First-principles data

- Nb4O5 in Cmmm, No. 65: r2SCAN calculated E_g 0.00 eV
- Co4AgZn5 in P4/mmm, No. 123: PBEsol volume per atom 12.1 Å³ per atom
- Fe2AlSn in P6mm, No. 183: r2SCAN density ρ 6.49 g/cm³, E_hull (compound itself excluded from the hull) 132 meV per atom, atomization energy per atom 4.08 eV per atom, DOS at the Fermi level 0.34 per eV per atom
- In2SnO5 in P21/m: r2SCAN+rVV10 density ρ 7.15 g/cm³, E_hull (compound itself excluded from the hull) 143 meV per atom, atomization energy per atom 4.66 eV per atom
- YCuNiS4 in Pm, No. 6: r2SCAN+rVV10 formation enthalpy -1.05 eV per atom
- Li2Rh2Zn2B in I4/mmm, No. 139: r2SCAN calculated E_g 0.00 eV
- Mg3SbN in R-3m, No. 166: r2SCAN density ρ 4.07 g/cm³, E_hull (compound itself excluded from the hull) 35 meV per atom, atomization energy per atom 3.21 eV per atom
- Fe3SnSi in P4/nmm: r2SCAN volume per atom 14.4 Å³ per atom